formula & space group & theory & density of states within about 0.4 eV of the Fermi level [states/eV per atom] \\
\hline
trigonal ordered Ti0.5Hf0.5Mn2 & P-3m1 & MVS & 1.211 \\